We ran LAK on r²SCAN geometries on an In atom (with a share of the trapped electrons; neighbours O at 2.15, 2.29, 2.32 and 2.40 Å; nearest metal Zn at 2.73 Å; 2.06 Å from the defect) at an O vacancy (charge 0; the missing O was bonded to 2 In, 1 Ga and 1 Zn; nearest metals In at 2.1 Å, Zn at 2.2 Å, In at 2.3 Å, Ga at 2.4 Å and Zn at 3.3 Å) in non-crystalline InGaZnO4 (remark: such values missed their lab check, which had only other elements; a learned potential made the glass) and found that its QCC C_Q for In-115 is -289 MHz and its asymmetry parameter η of the electric field gradient tensor is 0.29. We ran r²SCAN on an In atom (bonded to 6 O; 2.89 Å from the defect) at interstitial H (charge +1; as a hydroxyl; nearest metals In at 2.5 Å, In at 2.6 Å, In at 2.8 Å, In at 2.9 Å and In at 2.9 Å) in amorphous In-Ga oxide (In:Ga = 3:1) (remark: such values missed their lab check, which had only other elements; a learned potential made the glass; the sign means little, as η is near 1) and found that its QCC C_Q for In-115 is -187 MHz and its asymmetry parameter η of the electric field gradient tensor is 0.96. When an In atom (neighbours O at 2.04, 2.07, 2.10, 2.16 and 2.27 Å; nearest metal In at 3.09 Å; 3.1 Å from the defect) at interstitial H (charge +1; as a hydroxyl; nearest metals Ga at 2.4 Å, In at 2.7 Å, Ga at 2.8 Å, In at 2.9 Å and In at 3.1 Å) in amorphous In-Ga oxide (In:Ga = 1:1) is calculated with LAK on r²SCAN geometries (remark: such values missed their lab check, which had only other elements; a learned potential made the glass; includes a lasting rearrangement of the glass), the QCC C_Q for In-115 is -314 MHz and the asymmetry parameter η of the electric field gradient tensor is 0.46. We ran HSE06 on r²SCAN geometries on an In atom (with a share of the trapped electrons; neighbours O at 2.18, 2.21, 2.27, 2.29 and 2.33 Å; nearest metal In at 2.88 Å; 3.69 Å from the defect) at interstitial H (charge -1; as a hydroxyl; nearest metals Zn at 2.3 Å, Zn at 2.5 Å, In at 2.8 Å, In at 2.8 Å and Zn at 2.9 Å) in amorphous In-Ga-Zn oxide (In:Ga:Zn = 3:1:2) (remark: such values missed their lab check, which had only other elements; a learned potential made the glass; it may ionize in a larger cell; metals trap two of the electrons, and in HSE06 such forms are almost never as stable as charge +1) and found that its QCC C_Q for In-115 is -118 MHz and its asymmetry parameter η of the electric field gradient tensor is 0.04. We ran HSE06 on r²SCAN geometries on an In atom (bonded to 6 O; 3.33 Å from the defect) at an O vacancy holding one H (charge +1; as H on metal; the missing O was bonded to 2 In and 2 Ga; nearest metals Ga at 1.8 Å, Ga at 2.1 Å, In at 2.5 Å, In at 2.5 Å and Zn at 3.2 Å) in a-InGaZnO (In:Ga:Zn = 4:2:3) (remark: such values missed their lab check, which had only other elements; a learned potential made the glass) and found that its QCC C_Q for In-115 is -275 MHz. When an In atom (neighbours O at 2.06, 2.16, 2.17 and 2.21 Å; H at 1.78 Å; nearest metal Zn at 3.09 Å; 1.78 Å from the defect) at interstitial H (charge -1; as H on metal; nearest metals In at 1.8 Å, In at 2.3 Å, Zn at 2.4 Å, Zn at 3.0 Å and Zn at 3.1 Å) in a-InGaZnO (In:Ga:Zn = 2:1:1) is calculated with HSE06 on r²SCAN geometries (remark: such values missed their lab check, which had only other elements; a learned potential made the glass; usually not the lowest form at this charge), the QCC C_Q for In-115 is 209 MHz and the asymmetry parameter η of the electric field gradient tensor is 0.70. We ran LAK on r²SCAN geometries on an In atom (bonded to 7 O at 2.07 to 2.57 Å) in a-InGaZnO (In:Ga:Zn = 10:1:1) (defect-free, quenched sample 1) (remark: such values missed their lab check, which had only other elements; a learned potential made the glass) and found that its QCC C_Q for In-115 is -358 MHz. When an In atom (bonded to 5 O; 3.34 Å from the defect) at interstitial H (charge -1; as H on metal; nearest metals Ga at 1.6 Å, Ga at 2.0 Å, Zn at 2.6 Å, Zn at 3.1 Å and In at 3.3 Å) in amorphous In-Ga-Zn oxide (In:Ga:Zn = 2:1:3) is calculated with r²SCAN (remark: such values missed their lab check, which had only other elements; a learned potential made the glass; usually not the lowest form at this charge), the QCC C_Q for In-115 is 231 MHz and the asymmetry parameter η of the electric field gradient tensor is 0.74.